Computed values

[HSE06] α-Al2O3 (R-3c), Ag on Al's site, charge +1, spin 1/2, about C1 symmetry, nucleus: O with 4 Al at 1.84 to 2.01 Å, 4.22 Å from the atom with the most spin: isotropic part of the ¹⁷O hyperfine tensor = -5.82 MHz, anisotropic ¹⁷O hyperfine coupling constant b (A∥ = a + 2b) = -3.18 MHz, quadrupolar coupling constant χ of oxygen-17 = 2.17 MHz, η_EFG = 0.76, integrated spin magnetization in the atom's Voronoi volume = 0.017 electrons, s contribution to the site's PAW-sphere spin magnetisation = 0.001 electrons
[r²SCAN] zinc-blende InP (F-43m), Se on P's site next to interstitial H, in its lowest form at each charge (remark: the pair may not be bound): minimum eigenvalue of the elastic dipole tensor P(q = +2), electron chemical potential at the VBM (positive for a defect that expands the host) = 8.9 eV, elastic dipole P_mid (intermediate eigenvalue, positive for outward expansion of the crystal), charge +2, E_F = VBM = 9.8 eV, most positive principal value of the elastic dipole tensor for charge state +2, Fermi level pinned at the VBM (positive for an expansive defect) = 12.1 eV
[LDA] polar orthorhombic (Pca21) Hf₀.₅Zr₀.₅O₂ with Zn on 3.12% of the cation sites and compensating vacancies on 1.56% of the O sites, in-plane lattice fixed to the polar phase's (111) plane at +2% biaxial strain, most stable orientation of this phase, one Zr₁₆Hf₁₅ZnO₆₃ special quasirandom structure (remark: not checked against measurements): film energy relative to the polar orthorhombic phase (Pca2_1) film = 0.0 meV per formula unit
[PBEsol] clean silicon (100) surface with p(2×2) dimer buckling, band of the torsion of CH3 bonded to N (mixed with the motion of the slab's own bonds; 3 modes per cell) at the reacting site after the step HfCp(NMe2)3 → Hf(C5H5)(NMe2)2* + NMe2*, lateral cell size 1.2 nm² (remark: the product may have lower forms; less sure, as it couples to atoms that were held): intensity-weighted band centre (harmonic) = 345 cm⁻¹
[r2SCAN+rVV10 on rescaled r2SCAN geometries] cubic HfC (Fm3̄m, cubic), Cl interstitial defect (Clᵢ), Cl on the C site with the host atom pushed off it, p(Cl₂) = 1 bar, assuming no compound formation (remark: not checked against measurements): base-10 logarithm of the solid solubility of chlorine at 100 °C in atoms per matrix atom = -59.4, base-10 logarithm of the solid solubility of chlorine at 400 °C in atoms per matrix atom = -34.6, base-10 logarithm of the solid solubility of chlorine at 800 °C in atoms per matrix atom = -23.0
[HSE06] MgZn7Se8 (F-43m), Er on Zn's site, an ordered alloy, on the 4b site with 4 Se neighbours at a mean 2.47 Å (remark: this method missed its lab check): most positive thermodynamically stable charge state = 1 e, lowest thermodynamically stable charge state = 0.00 e
[r2SCAN+rVV10] β-Si₃N₄(0001) with OH and NH coverages of 6.0 and 6.0 nm⁻², band of the N-H stretch of hydrogen-bonded NH bonded to two Si (2 modes per cell) at the reacting site before the step O-H* + HfCl4 → O-HfCl3* + HCl, lateral cell size 1.5 nm²: mean bond length ⟨r⟩ of the stretching bonds = 1.021 Å, axial component of the bond's Cartesian interatomic force constant = 38.4 eV/Å², hydrogen-bonding distance r(H···O) = 2.20 Å
[collision-limit rate theory on CCSD(T)//ωB97X-D3(BJ)] protonolysis reaction TaH₃I₂(g) + H₂(g) → TaH₄I(g) + HI(g) (remark: the same calculation in ωB97M-V missed its lab check on rates; no saddle was found, and the real rate may be far lower): upper bound on log10(k_∞/cm³ molecule⁻¹ s⁻¹) at 100 °C = -35.5, upper bound on log10(k_∞/cm³ molecule⁻¹ s⁻¹) at 200 °C = -29.7, upper bound on log10(k_∞/cm³ molecule⁻¹ s⁻¹) at 300 °C = -25.9, upper bound on log10(k_∞/cm³ molecule⁻¹ s⁻¹) at 400 °C = -23.2
[LAK on r2SCAN geometries] non-crystalline In-Zn oxide of metal composition In:Zn = 5:1, In atom (bonded to 6 O; 3.83 Å from the defect) at interstitial H (charge -1; as H on metal; nearest metals In at 1.9 Å, In at 2.0 Å, Zn at 2.7 Å, In at 3.2 Å and In at 3.4 Å) (remark: such values missed their lab check, which had only other elements; a learned potential made the glass; usually not the lowest form at this charge; the sign means little, as η is near 1): ¹¹⁵In quadrupole coupling C_Q (eQV_zz/h) = -74 MHz
[r2SCAN on r2SCAN+rVV10 geometries] SnO₂ glass, one H2 molecule, at one cell's bottleneck, in a ring of 4 Sn and 4 O atoms, centred 1.63 Å from the nearest atom of the undisturbed glass, closest contact H to O 1.95 Å (remark: not checked against measurements; a learned potential made the glass; for the intact gas, which may also react with the glass; a lower path may be missing): energy barrier for permeation from the gas phase to the highest saddle point on the most favourable path through the glass = 2.67 eV, overall diffusion barrier along the optimal minimum-energy path (MEP) through the glass, referenced to the lowest-energy site = 2.06 eV
[HSE06] A-type La₂O₃, Ni-for-La substitution (Ni_{La}), spin magnetic moments of 6 and 5 μB in charge states +3 and +2, respectively (remark: the same atoms are lower as another defect; the spin is unsure; the host also self-traps holes; such energies were too low in their lab check): optical ionization energy (vertical) for hole detrapping from charge +3 = 1.60 eV
[r²SCAN] Ni2Si (Pnma), Ta on Ni's site, the lowest of the inequivalent sites: q_Bader(Ta) = 1.21 e, local magnetic moment on Ta = 0 Bohr magnetons, defect relaxation volume = 10.7 Å³, d_min(Ta-Si) = 2.52 Å, d_min(Ta-Ni) = 2.60 Å
[HSE06 ΔSCF] a-ZrO₂ on a-Al₂O₃, O atom (bonded to 3 Al at 1.77 to 1.84 Å; 2.6 Å from the defect's centre; 3.8 Å into the amorphous Al2O3 from the other interface) at an O vacancy (charge +2; 5.2 Å into the amorphous Al2O3 from the interface) in a stack (remark: atoms' shifts narrowly missed their lab check; one small model of the interface; includes a wider rearrangement of the stack): defect-induced shift in the O 1s binding energy of the same atom = 0.57 eV
[HSE06 + one-dimensional multiphonon theory] zincblende Si₀.₅Ge₀.₅ (F4̄3m, cubic), C–H complex (C_{Si}–Hᵢ), ordered alloy, total magnetic moment 0 μB for q = +1 and 1 μB for q = 0 (remark: the same atoms are lower as another defect; such values missed their lab check badly, and real capture can be far faster): direct non-radiative multiphonon capture cross-section for holes at 300 K, defect initially in charge state 0 = 5.2e-15 cm², direct non-radiative multiphonon capture cross-section for holes at 150 K, defect initially in charge state 0 = 8.6e-15 cm², direct non-radiative multiphonon capture cross-section for holes at 450 K, defect initially in charge state 0 = 3.7e-15 cm², direct multiphonon hole capture coefficient at 300 K for the defect in charge state 0 = 9e-08 cm³/s, thermal activation energy of σ_p near 300 K, hole capture by the defect in charge state 0 = -0.02 eV
[rev-vdW-DF2] amorphous SiO2 with 4.1 OH per nm², band of the antisymmetric deformation of CH3 bonded to C (mixed with the scissor of CH2 bonded to C and N; 5 modes per cell) at the reacting site after the step O-H* + SiMe3(NEt2) → O-SiMe2(NEt2)* + CH4, 1.5 nm² cell (remark: such values missed their lab check in r2SCAN+rVV10; one small patch, and a learned potential made the glass; the product may have lower forms): intensity-weighted band centre (harmonic) = 1444 cm⁻¹
[optB88-vdW//rev-vdW-DF2] the reaction MoCp2Cl2* + Al* → MoCp2Cl* + AlCl* on Mo(110) precovered with 14.3 Al per nm², 1.75 nm² cell (remark: the same calculation in rev-vdW-DF2 missed its lab check on clean surfaces' barriers; the barrier may be too high, as the path starts above the reactants' lowest state; a lower path, on which other bonds change too, may exist): activation energy E_a (reference: reactants adsorbed separately) = 0.81 eV
[PBE0-D3(BJ)//ωB97X-D3(BJ)] the gas-phase dissociative ionization e⁻ + Rh(NMe2) → Rh + NMe2⁺ (rearranged) + 2 e⁻ (remark: not checked against measurements; a ground state's spin is unsure; an atom's spin-orbit lowering may be too small): reaction threshold energy from thermochemistry at 0 K = 8.01 eV
[r²SCAN] amorphous In-Ga-Zn-O (In:Ga:Zn = 1:1:4), O atom (bonded to 1 In, 1 Ga and 1 Zn; to 1 In, 1 Ga and 2 Zn without the defect; 2.29 Å from the defect) at an O vacancy holding one H (charge -1; as H on metal; the missing O was bonded to 2 Ga and 2 Zn; nearest metals Zn at 1.3 Å, Ga at 1.9 Å, Ga at 2.4 Å, Zn at 2.5 Å and Zn at 2.9 Å) (remark: not checked against measurements; a learned potential made the glass; metals trap two of the electrons, and in HSE06 such forms are almost never as stable as charge +1; without the cell's charged background, about 0.2 eV higher per unit of positive charge; with the core hole its sign may differ): O 1s BE shift (initial state only) vs. mean O BE of the defect-free film = -0.41 eV, O 1s binding energy shift without final-state effects, relative to the same atom in the absence of the defect = -0.33 eV
[r2SCAN+rVV10] organosilicate glass (SiCOH) with CH3/Si = 1 (Si₂₂C₂₂O₃₃H₆₆ model), reaction Si-CH3 + CH3OH → Si-OCH3 + CH4 of one molecule with one Si-CH3 bond, attack on Si bonded to 2 O and 2 C, cleaving one typical 1.86 Å bond to C that carries 3 H and 1 Si, at 110°, 111° and 112° to that bond (remark: the glass is a bond-switching model): zero-point contribution to the precursor-state energy (referenced to the gas-phase molecule and pristine glass) = 0.06 eV, ZPE(TS) − ZPE(free gas) − ZPE(empty glass) = -0.06 eV, ZPE of products minus ZPE of reactants (free gas and empty glass as reactants, by-product removed to the gas phase) = -0.02 eV
[r2SCAN+rVV10] freestanding (1̄11)-oriented monoclinic Hf₀.₅Zr₀.₅O₂ (P21/c) thin film with a thickness of 6 cation layers, Hf and Zr in alternate planes, with 2 H2O taken up on each face, doped with 1 Ti for Hf per 44 Å² cell, dopants in the middle layers (remark: not checked against measurements; sensitive to the arrangement of H): average change in bond vectors upon doping, cation layer 1 counted from the side whose vacuum level is higher before doping = 0.01 Å, average change in bond vectors upon doping, cation layer 2 counted from the side whose vacuum level is higher before doping = 0.02 Å, average change in bond vectors upon doping, cation layer 3 counted from the side whose vacuum level is higher before doping = 0.04 Å, average change in bond vectors upon doping, cation layer 4 counted from the side whose vacuum level is higher before doping = 0.08 Å, average change in bond vectors upon doping, cation layer 5 counted from the side whose vacuum level is higher before doping = 0.02 Å, average change in bond vectors upon doping, cation layer 6 counted from the side whose vacuum level is higher before doping = 0.01 Å
[LAK on r2SCAN geometries] amorphous Ga-Zn oxide (Ga:Zn = 1:2), O atom (bonded to 3 Zn; 3.43 Å from the defect) at interstitial H (charge -1; as a hydroxyl; nearest metals Zn at 2.3 Å, Zn at 2.4 Å, Zn at 2.4 Å, Zn at 2.7 Å and Ga at 2.9 Å) (remark: such values missed their lab check; a learned potential made the glass; it may ionize in a larger cell; metals trap two of the electrons, and in HSE06 such forms are almost never as stable as charge +1; includes a lasting rearrangement of the glass): oxygen-17 quadrupolar coupling C_Q = 4.70 MHz
[optB88-vdW//rev-vdW-DF2] MoO₂Br₂/Mo₃Si(110) (Si-terminated, Si precoverage 8.9 nm⁻²), simulation cell of 1.35 nm² in the surface plane (remark: the same calculation in rev-vdW-DF2 missed its lab check on clean surfaces): E_ad (negative = bound) = -2.73 eV
[HSE06] monoclinic (P21/c) Hf0.5Zr0.5O2 with Sc on 12.5% of the cation sites and W on 6.25% of the cation sites, stress-free, one quasi-random Hf13Zr13Sc4W2O64 cell (remark: not checked against measurements): minimum pseudocubic lattice parameter = 5.120 Å, middle pseudocubic lattice parameter = 5.164 Å, longest edge of the pseudocubic cell = 5.297 Å
[DD-r2SCAN] cubic CaF₂ (Fm3̄m, cubic), vacancy–vacancy complex (V_{F}–V_{F}), lowest-energy configuration for each charge state (remark: not checked against measurements): lowest eigenvalue of the elastic dipole tensor in charge state 0 (positive for lattice expansion) = 0.4 eV, second-largest principal component of the elastic dipole tensor for charge state 0 (positive if the defect expands the lattice) = 1.8 eV, largest principal value of the elastic dipole tensor in charge state 0 (positive for lattice expansion) = 3.0 eV
[r2SCAN+rVV10] short-circuited MoN(0001)/Zn₀.₆₇Mg₀.₃₃O(0001)/MoN(0001) capacitor with a wurtzite film and Mo-terminated electrodes, thickness 8 cation planes, zigzag-chain ordered alloy (minority cation), NiAs-type MoN electrodes strained to the film's lattice, monodomain (remark: not checked against measurements; an interface reacted; carriers spilled into the film in r2SCAN+rVV10, so barriers and fields reflect a pinned band edge, not the interface): out-of-plane zero-field polarization of the structure at the film center, relative to the layered hexagonal phase = 81.7 μC/cm², mid-film electric displacement = 80.9 μC/cm²
[HSE06] cubic ordered In₀.₂₅Al₀.₇₅As (P4̄3m, cubic), Ca-for-Al substitution (Ca_{Al}), ordered compound, μ_i set to the pure elements (remark: not checked against measurements): defect formation energy at mid-gap = 0.28 eV, favoured charge state with the Fermi energy at the middle of the band gap = -1 e, defect formation energy ΔH_D,q (q = -1, E_F = E_V) = 1.36 eV
[PBEsol on HSE06 geometries] Ge, N–O complex (N_{Ge}–Oᵢ), q = 0, S = 1/2, approximately C1 symmetry, experimental lattice: total spin-up minus spin-down population of the Ge atoms = 0.91 electrons, total spin-up minus spin-down population of the N atoms = 0.09 electrons, total spin-up minus spin-down population of the O atoms = 0.01 electrons
[optB88-vdW on rev-vdW-DF2 geometries] bare Ir(111), ordered monolayer of the carboxylic acid C13H10O2 (R-COOH → RCOO* + ½ H2, R = biphenyl-4-yl), 3.93 molecules per nm², 2 per cell (remark: this kind of calculation missed its lab check; such changes were mostly too negative; noisy by about 0.05 eV): work function shift relative to the uncoated surface = -2.18 eV
[rev-vdW-DF2] the reaction Rh(CH2CHCH2)(CO)2* → Rh(CH2CHCH2)(CO)* + CO* on Si-terminated MnP-type RhSi(011) (axes b < a < c) precovered with 12.6 Si per nm², 1.58 nm² cell (remark: this method missed its lab check on clean surfaces' barriers; the barrier may be too high, as the path starts above the reactants' lowest state; the search may have missed a lower arrangement of the layer): E_TS − E(gas-phase reactant) = -1.00 eV
[r2SCAN+rVV10] a shorted capacitor of polar (Pca21) Hf0.5Zr0.5O2 (111) between Ir(111) electrodes, 6 cation planes thick, ordered alloy, fcc Ir strained to fit the film, abrupt single-domain model, polarization counted from cubic fluorite, with 1/2 O removed for each outermost cation at its top interface, polarized away from the top interface, at the interface that the polarization points away from (remark: not checked against measurements): 2D density of Zr(film)···Ir(electrode) close contacts = 17.7 per nm², min. contact length (film Zr to electrode Ir) = 2.80 Å, mean contact distance between the film's zirconium and the electrode's iridium atoms = 3.24 Å
[HSE06] H interstitial at SiO₂/polar Al₀.₂₅Ga₀.₇₅N interfaces, 2.4 Å into the amorphous SiO2 from interface 1, the metal face, (0001), of Al0.25Ga0.75N against SiO2, bonded to 1 O at charge +1, bonded to 1 Al + 1 Si at charge -1 (remark: one site in one model; a metastable level; the H stays a proton, with its electrons on the stack's own atoms; its depth differs with its charge; this method missed its lab check): E(0/-1) − E_V, with E_V of Al₀.₂₅Ga₀.₇₅N = 1.79 eV, trap depth below the Al₀.₂₅Ga₀.₇₅N conduction band edge, 0/-1 transition = 1.93 eV, Fermi level above the amorphous SiO₂ VBM at which charge states 0 and -1 have equal formation energy = 2.80 eV, CTL (0/-1) depth below the a-SiO₂ CBM = 4.67 eV
[LAK on r2SCAN geometries] amorphous In-Ga-Zn-O (In:Ga:Zn = 2:1:2), Zn atom (bonded to 3 O; to 4 O without the defect; 2.38 Å from the defect) at an O vacancy holding one H (charge +1; as H on metal; the missing O was bonded to 2 In and 1 Zn; nearest metals In at 2.1 Å, Zn at 2.5 Å, Zn at 2.6 Å, In at 2.7 Å and Zn at 3.2 Å) (remark: such values missed their lab check; a learned potential made the glass): QCC C_Q for Zn-67 = 55.2 MHz